DFT results

* orthorhombic BaIn<sub>2</sub>Rh<sub>2</sub> (Fddd, #70): DFT (r2SCAN) zz component of the Ba electric-field-gradient tensor in its principal axis system -10.3 ×10²¹ V/m², EFG asymmetry (Ba) 0.75, magnitude of the Ba quadrupole coupling constant 58.6 MHz, highest pure quadrupole resonance frequency of barium 31.9 MHz, zz component of the Rh electric-field-gradient tensor in its principal axis system 6.86 ×10²¹ V/m², EFG asymmetry (Rh) 0.25